DFT results

| Formula | Case | Functional | Remark | log10(r$_{net}$ / s⁻¹) per site at 250 °C, competing reactions neglected | log10(r$_{net}$ / s⁻¹) per site at 400 °C, competing reactions neglected | log10(r$_{net}$ / s⁻¹) per site at 550 °C, competing reactions neglected |
|---|---|---|---|---|---|---|
| TiN (100), bare | reaction WF6 → WF6* (between the inhibitors) at a full inhibitor layer of butanethiol (bound by BuSH → C4H9S* + ½ H2; 5.6 per nm²), less one molecule per cell,, 1.78 nm² slab cell, gas phase at 10 Pa | transition-state theory on optB88-vdW//r²SCAN+rVV10 | not checked against measurements; from a constrained structure, not a true saddle; the inhibitors move aside, over an unknown barrier; the product can fall back, so it assumes a further step that takes 1 s; the reference layer relaxed to a lower form; the top may be a constrained point on the way into the layer; with estimated vibrations | 0.5 | -2.7 | -4.8 |
| a-SiO$_2$ slab with 4.1 surface OH per nm² | reaction O-H* + MoCl5 → O-MoCl4* + HCl at a full inhibitor layer of (3-aminopropyl)triethoxysilane (bound by APTES + H* → SiC7H18NO2* + C2H6O; 1.4 per nm²), 1.45 nm² slab cell, gas phase at 10 Pa | transition-state theory on r²SCAN+rVV10 | not checked against measurements; an unconfirmed saddle; one patch of a glass that a learned potential made; the separated products may be too high; the slab has a lower form; with estimated vibrations | -2.6 | -2.4 | -2.2 |